Simulation summary

amorphous gallium-zinc oxide (1:1 Ga:Zn), Zn atom (bonded to 4 O; 2.53 Å from the defect) at an O vacancy holding one H (charge -1; as H on metal; the missing O was bonded to 2 Ga and 1 Zn; nearest metals Ga at 1.8 Å, Ga at 1.8 Å, Zn at 2.4 Å, Zn at 3.0 Å and Zn at 3.3 Å) | r2SCAN (remark: not checked against measurements; a learned potential made the glass; metals trap two of the electrons; without the cell's charged background, about 0.2 eV higher per unit of positive charge; with the core hole its sign may differ) | initial-state Zn 1s core-level shift (CLS) from the mean Zn binding energy in the defect-free film: -0.18 eV | Zn 1s binding energy shift in the initial-state approximation, relative to the same atom without the defect: -0.08 eV
amorphous indium-zinc oxide (1:2 In:Zn), Zn atom (bonded to 4 O; 3.63 Å from the defect) at an O vacancy holding one H (charge +1; as H on metal; the missing O was bonded to 2 In and 2 Zn; nearest metals Zn at 1.9 Å, In at 2.1 Å, In at 2.2 Å, Zn at 2.7 Å and Zn at 3.4 Å) | r2SCAN (remark: not checked against measurements; a learned potential made the glass; includes a lasting rearrangement of the glass; without the cell's charged background, about 0.2 eV higher per unit of positive charge; with the core hole its sign may differ) | initial-state Zn 1s core-level shift (CLS) from the mean Zn binding energy in the defect-free film: -0.14 eV | Zn 1s binding energy shift in the initial-state approximation, relative to the same atom without the defect: 0.03 eV
amorphous gallium-zinc oxide (1:2 Ga:Zn), Zn atom (bonded to 4 O; 3.86 Å from the defect) at an O vacancy holding one H (charge +1; as H on metal; the missing O was bonded to 4 Zn; nearest metals Zn at 1.7 Å, Zn at 2.0 Å, Zn at 2.2 Å, Zn at 2.7 Å and Zn at 3.2 Å) | r2SCAN (remark: not checked against measurements; a learned potential made the glass; without the cell's charged background, about 0.2 eV higher per unit of positive charge; with the core hole its sign may differ) | initial-state Zn 1s core-level shift (CLS) from the mean Zn binding energy in the defect-free film: 0.21 eV | Zn 1s binding energy shift in the initial-state approximation, relative to the same atom without the defect: -0.01 eV
amorphous InGaZnO4 (cooled at 270 K/ps), Zn atom (bonded to 4 O; 3.34 Å from the defect) at interstitial H (charge -1; as a hydroxyl; nearest metals In at 2.4 Å, In at 2.6 Å, Zn at 2.6 Å, Zn at 2.8 Å and Ga at 2.9 Å) | r2SCAN (remark: not checked against measurements; a learned potential made the glass; it may ionize in a larger cell; metals trap two of the electrons, and in HSE06 such forms are almost never as stable as charge +1; includes a lasting rearrangement of the glass; without the cell's charged background, about 0.2 eV higher per unit of positive charge; with the core hole its sign may differ) | initial-state Zn 1s core-level shift (CLS) from the mean Zn binding energy in the defect-free film: 0.00 eV | Zn 1s binding energy shift in the initial-state approximation, relative to the same atom without the defect: -0.29 eV
amorphous In-Ga-Zn oxide (In:Ga:Zn = 3:1:1), Zn atom (bonded to 4 O; 2.84 Å from the defect) at an O vacancy with one H 2.9 Å away (charge -1; as H on metal; the missing O was bonded to 2 In, 1 Ga and 1 Zn; the metals nearest to the vacant site are In at 1.4 Å, Ga at 1.7 Å, In at 2.5 Å, Zn at 2.5 Å and In at 3.6 Å) | r2SCAN (remark: not checked against measurements; a learned potential made the glass; metals trap two of the electrons, and in HSE06 such forms are almost never as stable as charge +1; without the cell's charged background, about 0.2 eV higher per unit of positive charge; with the core hole its sign may differ) | initial-state Zn 1s core-level shift (CLS) from the mean Zn binding energy in the defect-free film: -0.04 eV | Zn 1s binding energy shift in the initial-state approximation, relative to the same atom without the defect: 0.16 eV
amorphous gallium-zinc oxide (2:1 Ga:Zn), Zn atom (bonded to 4 O; 3.36 Å from the defect) at interstitial H (charge -1; as a hydroxyl; nearest metals Zn at 2.3 Å, Ga at 2.5 Å, Ga at 3.1 Å, Zn at 3.4 Å and Ga at 3.4 Å) | r2SCAN (remark: not checked against measurements; a learned potential made the glass; metals trap two of the electrons; without the cell's charged background, about 0.2 eV higher per unit of positive charge; with the core hole its sign may differ) | initial-state Zn 1s core-level shift (CLS) from the mean Zn binding energy in the defect-free film: 0.20 eV | Zn 1s binding energy shift in the initial-state approximation, relative to the same atom without the defect: 0.16 eV
amorphous Ga-Zn oxide (Ga:Zn = 5:1), Zn atom (with a share of the trapped electrons; neighbours O at 1.93, 2.00 and 2.12 Å; nearest metal Ga at 2.58 Å; 1.67 Å from the defect) at an O vacancy with one H 2.4 Å away (charge -1; as H on metal; the missing O was bonded to 2 Ga and 1 Zn; the metals nearest to the vacant site are Ga at 1.5 Å, Zn at 1.7 Å, Ga at 2.1 Å, Ga at 2.6 Å and Ga at 2.9 Å) | r2SCAN (remark: not checked against measurements; a learned potential made the glass; metals trap two of the electrons; without the cell's charged background, about 0.2 eV higher per unit of positive charge; with the core hole its sign may differ) | initial-state Zn 1s core-level shift (CLS) from the mean Zn binding energy in the defect-free film: 0.26 eV | Zn 1s binding energy shift in the initial-state approximation, relative to the same atom without the defect: 0.65 eV
amorphous In-Ga-Zn oxide (In:Ga:Zn = 2:1:1), Zn atom (bonded to 3 O and 1 H; to 3 O without the defect; 1.73 Å from the defect) at an O vacancy with one H 2.3 Å away (charge -1; as H on metal; the missing O was bonded to 1 In, 1 Ga and 1 Zn; the metals nearest to the vacant site are Ga at 1.6 Å, In at 1.8 Å, Zn at 2.6 Å, Zn at 2.9 Å and Ga at 3.4 Å) | r2SCAN (remark: not checked against measurements; a learned potential made the glass; metals trap two of the electrons, and in HSE06 such forms are almost never as stable as charge +1; without the cell's charged background, about 0.2 eV higher per unit of positive charge; with the core hole its sign may differ) | initial-state Zn 1s core-level shift (CLS) from the mean Zn binding energy in the defect-free film: -0.18 eV | Zn 1s binding energy shift in the initial-state approximation, relative to the same atom without the defect: -0.63 eV
amorphous In-Ga-Zn oxide (In:Ga:Zn = 1:1:2), Zn atom (bonded to 4 O and 1 H; to 4 O without the defect; 1.87 Å from the defect) at an O vacancy with one H 2.1 Å away (charge -1; as H on metal; the missing O was bonded to 1 Ga and 3 Zn; the metals nearest to the vacant site are Ga at 1.5 Å, Zn at 1.7 Å, Zn at 1.8 Å, Zn at 2.0 Å and Zn at 3.3 Å) | r2SCAN (remark: not checked against measurements; a learned potential made the glass; it may ionize in a larger cell; metals trap two of the electrons, and in HSE06 such forms are almost never as stable as charge +1; without the cell's charged background, about 0.2 eV higher per unit of positive charge; with the core hole its sign may differ) | initial-state Zn 1s core-level shift (CLS) from the mean Zn binding energy in the defect-free film: 0.13 eV | Zn 1s binding energy shift in the initial-state approximation, relative to the same atom without the defect: 0.11 eV
amorphous In-Zn oxide (In:Zn = 2:1), Zn atom (bonded to 5 O; 2.53 Å from the defect) at interstitial H (charge -1; as a hydroxyl; nearest metals In at 2.2 Å, In at 2.5 Å, Zn at 2.5 Å, In at 2.9 Å and Zn at 3.2 Å) | r2SCAN (remark: not checked against measurements; a learned potential made the glass; it may ionize in a larger cell; metals trap two of the electrons, and in HSE06 such forms are almost never as stable as charge +1; without the cell's charged background, about 0.2 eV higher per unit of positive charge; with the core hole its sign may differ) | initial-state Zn 1s core-level shift (CLS) from the mean Zn binding energy in the defect-free film: -0.41 eV | Zn 1s binding energy shift in the initial-state approximation, relative to the same atom without the defect: -0.03 eV
a-In–Ga–Zn–O with cation ratio In:Ga:Zn = 2:1:3, Zn atom (bonded to 4 O; 3.66 Å from the defect) at an O vacancy holding one H (charge -1; as H on metal; the missing O was bonded to 2 In and 2 Zn; nearest metals In at 2.2 Å, In at 2.3 Å, Zn at 2.4 Å, Ga at 2.9 Å and Zn at 3.0 Å) | r2SCAN (remark: not checked against measurements; a learned potential made the glass; it may ionize in a larger cell; metals trap two of the electrons, and in HSE06 such forms are almost never as stable as charge +1; without the cell's charged background, about 0.2 eV higher per unit of positive charge; with the core hole its sign may differ) | initial-state Zn 1s core-level shift (CLS) from the mean Zn binding energy in the defect-free film: 0.06 eV | Zn 1s binding energy shift in the initial-state approximation, relative to the same atom without the defect: 0.06 eV
a-In–Ga–Zn–O with cation ratio In:Ga:Zn = 1:2:1, Zn atom (with a share of the trapped electrons; neighbours O at 1.91, 2.16 and 2.23 Å; nearest metal Ga at 2.35 Å; 2.37 Å from the defect) at interstitial H (charge -1; as a hydroxyl; nearest metals Ga at 2.2 Å, Zn at 2.4 Å, Zn at 2.5 Å, Ga at 2.5 Å and Zn at 2.6 Å) | r2SCAN (remark: not checked against measurements; a learned potential made the glass; metals trap two of the electrons, and in HSE06 such forms are almost never as stable as charge +1; includes a lasting rearrangement of the glass; without the cell's charged background, about 0.2 eV higher per unit of positive charge; with the core hole its sign may differ) | initial-state Zn 1s core-level shift (CLS) from the mean Zn binding energy in the defect-free film: 0.28 eV | Zn 1s binding energy shift in the initial-state approximation, relative to the same atom without the defect: 0.19 eV